[r2SCAN meta-GGA] trigonal PtRh₂Cu₃ in #156: V/N = 13 Å³/atom
[HSE06 hybrid DFT] tetragonal MgLi₂GeS₄ in #82: V/N = 21 Å³/atom
[r2SCAN+SOC] InGa2 in R-3m: V/N = 23 Å³/atom
[PET-OMat-S (machine-learned potential)] hexagonal ZnPtMg₄Ge₂ in #187: V/N = 19 Å³/atom
[DFT-LDA] monoclinic Ga₂Te₂S₃ in #12: V/N = 24 Å³/atom
[PET-OMat-S (machine-learned potential)] tetragonal GaNiLa₂C in #123: V/N = 21 Å³/atom
[B1WC] tetragonal SnCd₃Te₄ in #121: V/N = 37 Å³/atom
[DFT (PBEsol)] monoclinic Lu₃YB₄ in #8: V/N = 16 Å³/atom
[EAM (force field)] cubic AgCuZrMg in #216: V/N = 18 Å³/atom
[rev-vdW-DF2] Zr3PtS4Se2Te2 in P1: V/N = 25 Å³/atom
[DFT (PBEsol)] tetragonal Sn₂NbTiAs₂ in #99: V/N = 19 Å³/atom
[vdW-DF3-opt1] hexagonal KIBr₂ in #194: V/N = 45 Å³/atom
[WC] tetragonal TiSi₃C₄ in #115, pressure: 16 GPa: V/N = 10 Å³/atom
[DFT (PBEsol)] orthorhombic WYO₄ in #65: V/N = 13 Å³/atom
[HSE06 hybrid DFT] hexagonal Ti₂GeN in #194: V/N = 13 Å³/atom
[SevenNet-l3i5 (machine-learned potential)] monoclinic In₄La₄SeS in #12: V/N = 29 Å³/atom